Calculated properties

DD-RSH-CAM run on MgZnO2 (space group Pmc2_1), Fe_Zn center, ordered alloy (remark: this method missed its lab check on levels) finished: luminescence band width at room temperature for capture of a hole by the defect with charge 0 = 0.76 eV
DD-RSH-CAM run on zircon (ZrSiO4), Ni_i center (remark: a lower state may be missing; this method missed its lab check on levels) finished: luminescence band width at room temperature for capture of a hole by the defect with charge +1 = 0.80 eV